{"formula": "tetragonal ordered Cd0.8Zn0.2Te (1 0 0)", "sg": "I-4", "case": "20.2 Å thin film", "xc": "HSE06 hybrid DFT", "electron affinity (EA) [eV]": 4.1}
{"formula": "tetragonal ZnTa2O6", "sg": "P4_2/mnm", "case": "manganese substitutional on tantalum (Mn_Ta), 1 out of 8", "xc": "r2SCAN meta-GGA", "unit-cell edge length a [Å]": 4.716, "c-axis length [Å]": 9.154, "mean dopant–neighbour distance over the 6 closest atoms [Å]": 1.915, "ΔV/V (per-atom volumes) [%]": -1.857}
{"formula": "tetragonal Ca5RhPd4 (1 1 0)", "sg": "P4/mmm", "case": "5.0 Å thin film", "xc": "DFT (PBEsol)", "D(E) averaged from about 0.2 eV below to about 0.2 eV above EF [states/eV per atom]": 0.466}
{"formula": "tetragonal ordered Cd0.25Zn0.75Te", "sg": "P-4m2", "xc": "DFT-LDA", "calculated largest gap near EF [eV]": 0.771, "calculated ε(lowest unoccupied) − ε(highest occupied) [eV]": 0.771}
{"formula": "tetragonal Ta2CoNi5Al4", "sg": "I4/mmm", "xc": "r2SCAN meta-GGA", "theoretical density [g/cm3]": 9.182, "mean nearest-neighbour (NN) spacing [Å]": 2.484, "unit-cell edge length a [Å]": 3.981, "c-axis length [Å]": 18.77, "average nearest-neighbor distance around Co (CN = 8) [Å]": 2.460, "average nearest-neighbor distance around Ni (CN = 8) [Å]": 2.551}
{"formula": "MnBiO4", "sg": "I41/amd", "case": "(110) surface, 7.7 Å film", "xc": "DFT (PBEsol)", "maximum site-projected spin moment [μB]": 2.058}
{"formula": "LaVN2", "sg": "P31", "case": "P substituting for N, 1 in 18", "xc": "HSE12s", "D(E) averaged from about 0.4 eV below to about 0.4 eV above EF [states/eV per atom]": 0.453}
{"formula": "HfPd3", "case": "(0001)-cut slab, thickness ~12 Å, Pt replacing the outermost Pd atoms", "xc": "HSE06 hybrid DFT", "D(E) averaged from about 0.2 eV below to about 0.2 eV above EF [states/eV per atom]": 0.179}
{"formula": "monoclinic Pd2Au2AgCu2 (0 0 1)", "sg": "C2/m", "case": "17.7 Å thin film", "xc": "HSEsol", "D(E) averaged from about 0.2 eV below to about 0.2 eV above EF [states/eV per atom]": 0.221}
{"formula": "orthorhombic SeS", "sg": "P2_12_12_1", "case": "nitrogen substitutional on sulfur (N_S) (site 2 of 2), 1 out of 16", "xc": "MACE-MPA-0 (machine-learned potential)", "remark": "doubtful: it includes the strain energy of another functional's geometry", "substitution energy E_sub [eV]": 2.0}
{"formula": "tetragonal BaCaCuBiO5", "sg": "P4mm", "case": "neutral calcium-site vacancy (V_Ca), 36-atom supercell, referenced to the pure elements", "xc": "optB88-vdW", "remark": "doubtful: it includes the strain energy of another functional's geometry", "ΔEf [eV]": 8.3}
{"formula": "monoclinic ordered BeCu2Sn0.5Ge0.5S4", "sg": "C2", "xc": "MS2", "hole effective mass (harmonic mean over directions) [mₑ]": 0.574}